Calculated properties

At the HISS level, a threefold-coordinated Ge with two Si and one Ge neighbours and an unpaired dangling bond, near SiO₂ on relaxed Si₀.₅Ge₀.₅(001) (0.5 Å into the Si0.5Ge0.5 from interface 2, total charge 0, reaction: Ge-H + HCl → Ge-Cl + H2) (remark: one path at one site in one model; the start differs between HSE06 and r2SCAN; not checked against measurements) shows an E_IS − [E(neutral passivated site) + E(HCl, gas)] of 0.40 eV.